HSE06 gives B migration by the interstitial mechanism in CaF2 in Fm-3m (fluorite-type, charge -1, unpaired electrons: 2) a 3D migration barrier of 1.14 eV.
r2SCAN gives silicon hopping between interstitial positions in zinc-blende CdTe in F-43m (q=+2) a 3D migration barrier of 0.77 eV.
RPA+ on r2SCAN's orbitals predicts that fluorine hopping between interstitial positions in wurtzite ZnO (q=-1) (remark: this method missed its lab check) has an activation energy for migration in the (0 0 1) plane of 0.86 eV.
r2SCAN predicts that vacancy-mediated manganese diffusion on the rhodium sublattice in fcc Rh in Fm-3m has a 3D migration barrier of 1.79 eV, a highest saddle-point energy for solute jumps of 0.96 eV, an Ea for diffusion of 3.60 eV, a vacancy formation energy of 1.81 eV and a binding energy of the solute-vacancy pair (positive when bound) of 0.00 eV.
RPA+ on HSE06's orbitals gives hydrogen hopping between interstitial positions in wurtzite AlN (q=-1) (remark: this method missed its lab check) a migration barrier along [0 0 1] of 1.88 eV.
r2SCAN predicts that Ge migration by the interstitial mechanism in ZnTe (zinc-blende, charge 0) (remark: The lowest form's or the saddle's largest moves, in the smaller cell and then in HSE06, add up to over 0.8 Å, so HSE06's value is less sure; this method missed its lab check) has a 3D migration barrier of 0.45 eV.
HSE06 on a learned potential's paths predicts that magnesium vacancy (Vac_Mg) diffusion in ilmenite-type MgGeO3 in R-3 (ion charge: 2, path: the easiest) has a migration energy barrier of 1.20 eV.
r2SCAN predicts that vacancy-mediated titanium diffusion on the nickel sublattice in orthorhombic NiSi in Pnma (remark: The lowest form has the vacancy as far from the guest as the definition allows, so they may repel, and be kept together only by the definition) has a migration barrier along [0 1 0] of 2.15 eV, a highest saddle-point energy for solute jumps of 0.88 eV and a three-dimensional diffusion barrier (upper limit) of 2.68 eV.
r2SCAN gives chromium hopping between interstitial positions in zinc-blende AlAs (q=+1, unpaired electrons: 5) a 3D migration barrier of 0.73 eV.
HSE06 predicts that iron hopping between interstitial positions in rhombohedral YOF in R-3m (q=+1, unpaired electrons: 3) has a (0 0 1) in-plane migration barrier of 2.57 eV.
HSE06 on a learned potential's paths gives N migration by the vacancy mechanism in zinc-blende GaN in F-43m (charge: -3, path: the easiest) a migration energy barrier of 2.89 eV.
r2SCAN gives cobalt hopping between interstitial positions in orthorhombic Si2N2O (q=+1, unpaired electrons: 2) (remark: this method missed its lab check) a migration barrier along [0 0 1] of 0.29 eV.
RPA+ on HSE06's orbitals predicts that zinc hopping between interstitial positions in ordered ferroelectric Hf0.5Zr0.5O2 (q=+2) (remark: this method missed its lab check) has a migration barrier along [1 0 0] of 1.67 eV.
HSE06 predicts that palladium hopping between interstitial positions in corundum Al2O3 in R-3c (q=+2, unpaired electrons: 2) (remark: If the spin changes on the way, to 0 unpaired electrons, the barrier in r2SCAN could be as low as 2.42 eV; If the spin changes on the way, to 0 unpaired electrons, the barrier in HSE06 could be as low as 2.41 eV) has a 3D migration barrier of 3.06 eV.
r2SCAN predicts that palladium hopping between interstitial positions in tetragonal SnO in P4/nmm (q=0) has a (0 0 1) in-plane migration barrier of 0.59 eV and a three-dimensional diffusion barrier (upper limit) of 2.45 eV.
r2SCAN on a learned potential's paths predicts that hafnium vacancy (Vac_Hf) diffusion in hcp Hf in P63/mmc (path: the easiest) has a migration energy barrier of 1.08 eV.
r2SCAN gives N migration by the interstitial mechanism in Y3Al5O12 (garnet, charge +3) (remark: this method missed its lab check) a 3D migration barrier of 1.04 eV.
HSE06 on a learned potential's paths predicts that oxygen vacancy (Vac_O) diffusion in triclinic ordered Hf0.75Zr0.25O2 in P-1 (ion charge: -2, path: the easiest) has a migration energy barrier of 0.85 eV.
RPA+ on r2SCAN's orbitals predicts that Co migration by the interstitial mechanism in MoS2 (bulk 2H, charge +1, unpaired electrons: 2) (remark: this method missed its lab check) has an activation energy for migration in the (0 0 1) plane of 0.46 eV.
r2SCAN+rVV10 on a learned potential's paths predicts that sulfur hopping between interstitial positions in cubic TaTl3S4 in I-43m (path: the easiest) has a migration energy barrier of 0.47 eV.
RPA+ on HSE06's orbitals gives hydrogen hopping between interstitial positions in rutile TiO2 (q=+1) (remark: The test that the top is a first-order saddle didn't settle; this method missed its lab check) a migration barrier along [0 0 1] of 0.78 eV.
CCSD(T) embedded in RPA+ predicts that Mg migration by the vacancy mechanism in InP (zinc-blende, on In's site, paired with a vacancy of In, charge -4) (remark: The guest and the vacancy have formal charges of one sign, so they may repel, and be kept together only by the definition; In r2SCAN a form with the empty site further from the guest, or the host further rearranged, lies up to 0.2 eV below the lowest compact form; The region's orbitals weren't clearly set apart from the rest in both structures, so the two regions may not be alike; this method missed its lab check) has a 3D migration barrier of 1.66 eV.
r2SCAN predicts that Cu migration by the interstitial mechanism in SiC (4H, charge +1) (remark: this method missed its lab check) has a 3D migration barrier of 1.67 eV.
CCSD(T) embedded in RPA+ predicts that indium hopping between interstitial positions in diamond-cubic Si (q=+1) has a 3D migration barrier of 1.24 eV.